First-principles data

reaction AlH3(N(CH3)3)* → AlH3* + N(CH3)3* on Al/Ir-terminated IrAl(110) precovered with 9.8 F per nm², surface cell area 1.02 nm² | RPBE//rev-vdW-DF2 (remark: the layer has a lower arrangement that the search missed; the surface itself rearranges; counts from the reactant's rearranged layer; the search may have missed a lower arrangement of the layer; may include a further rebuilding of the surface; no saddle was found on the path; the clean surface's value is doubtful) | E_max(covered) − E_max(clean) along the proposed path, each referenced to the gas -1.29 eV
Ru(dmbd)(CO)₃* → Ru(CO)₃* + dmbd* step on a ruthenium(101̄5) surface precovered with 5.9 CO per nm², 1.69 nm² cell, dmbd: 2,3-dimethylbutadiene | rev-vdW-DF2 (remark: this method missed its lab check on clean surfaces' barriers; the clean surface was searched harder than the layer; no saddle was found on the path) | E_max(covered) − E_max(clean) along the proposed path, each referenced to the gas 1.04 eV